Computed values

DFT-HSE06 predicts that MgTiTeO6 in P-31c has an ε_inf of 3.94, a real part of the refractive index of 1.98, a double refraction of 0.324, a normal-incidence reflectance below the band gap of 0.109 and an electronic polarizability of 11.9 Å³ per formula unit.
r²SCAN and r²SCAN+rVV10 gives triclinic ZnGaAlTeSe3 in P1 an ε_inf of 6.73, a lattice contribution to the static dielectric constant of 2.75, a real part of the refractive index of 2.60, a double refraction of 0.053, a normal-incidence reflectance below the band gap of 0.197 and an electronic polarizability of 27.9 Å³ per formula unit.